DFT results

Crystal & Symmetry & Theory & Energy of the lowest plasmon for the best-conducting or the mean polarisation [eV] \\
\hline
BaMgGeBi & I4/mmm & r²SCAN+rVV10, for the best-conducting or the mean polarisation & 2.17 \\